Computed values

Dy₂Tl (Pmmn) by r²SCAN → formation energy -0.39 eV atom⁻¹
W₂AlSi₃ (P4mm) by PBEsol → resistivity ρ at 300 K 22.7 uOhm cm